Calculated properties

r²SCAN gives phosgenite (Pb2CO3Cl2) (remark: without LO-TO splitting) a highest Γ-point phonon frequency of 1507 cm-1.